DFT results

formula & symmetry & functional & net magnetic moment [μB per atom] \\
\hline
Ti$_2$Pd & Cmcm & r2SCAN & 0.00 \\
CrPaS$_4$ & C2/c & r2SCAN & 0.50 \\
LaVNiP$_2$ & I$\bar{4}$m2 & r2SCAN & 0.40 \\
Cd2MnNbO6 & C2/m & r²SCAN+U & 0.00 \\